Computed values

Task: estimate the N12 result for cadmium on the tin site (Cd_Sn) in Ni2SnAs (Pmmn) (1 out of 8).
Answer: ΔE_sub 0.70 eV

Q: What does HSE06 give for Sr3Al2Sn2 (Immm)?
A: The calculated energy band gap is 0.00 eV.

Task: estimate the HSE06 result for InAlBP3 (100) (Pmn21) (11.1 Å thick).
Answer: electron affinity (EA) 4.03 eV

Q: What does r²SCAN+D3(BJ) give for Cs3RbNa2As2 (P3m1) (remark: doubtful: it includes the strain energy of another functional's geometry)?
A: The E_form is -0.48 eV/atom.

Q: What does GGA-PBEsol give for Pd2AgAuSb8 (I4/mmm)?
A: The mass density is 8.412 g/cm³, the average nearest-neighbor distance is 2.856 Å, the length of lattice vector a is 6.592 Å, the c-axis lattice parameter is 13.55 Å, the average distance from Au to its 8 nearest neighbors is 2.913 Å and the average distance from Ag to its 8 nearest neighbors is 2.928 Å.

Task: estimate the rVV10 result for a 2D slab of BiSb2GaSe6 (Cm) (2-layer).
Answer: calculated minimum direct energy gap 0.639 eV

Task: estimate the GGA-PBEsol result for LaPtPdIn (11-20) (P-6m2) (4.6 Å thick).
Answer: E_vac − E_F 3.53 eV

Task: estimate the HSE06 result for Sn4SbP2 (R-3m).
Answer: electronic DOS in a window of about ±0.2 eV centered on the Fermi energy 0.290 states/eV per atom

Q: What does MACE-MPA-0 (machine-learned potential) give for Hf2N2O (C2/m)?
A: The V/N is 12.0 Å^3/atom.

Q: What does HSE06 give for EuPdP (11-20) (P63/mmc) (6.2 Å thick)?
A: The calculated energy band gap is 0.00 eV.

Q: What does GGA-PBEsol give for palladium on the ruthenium site (Pd_Ru) in NdRu4Sb12 (Im-3) (Pd doping level: 12.5%)?
A: The length of lattice vector a is 9.271 Å, the mean dopant-site bond length (CN = 6) is 2.656 Å and the change in cell volume per atom is 0.355 %.

Task: estimate the r²SCAN+D3(BJ) result for a 2D slab of VOF2 (Imm2) (2-layer).
Answer: valence band maximum below the vacuum level 7.34 eV

Task: estimate the WC result for tantalum on the zirconium site (Ta_Zr) (site 1 of 2) in Zr3MoRu2Si3 (Cm) (1 out of 9).
Answer: electronic DOS in a window of about ±0.4 eV centered on the Fermi energy 0.398 states/eV per atom

Q: What does HSE06 give for silicon on the tin site (Si_Sn) in ZnSnGe2O7 (C2) (1 out of 4)?
A: The calculated largest eigenvalue gap in the neighborhood of the Fermi level is 4.165 eV and the calculated HOMO-LUMO gap is 4.165 eV.

Q: What does r²SCAN give for perovskite YScO3 (001) (8.1 Å thick)?
A: The valence band maximum below the vacuum level is 6.08 eV.

Task: estimate the HSE12 result for a neutral O interstitial in Nb5Au2 (I4/mmm) (35-atom cell).
Answer: electronic DOS in a window of about ±0.4 eV centered on the Fermi energy 0.569 states/eV per atom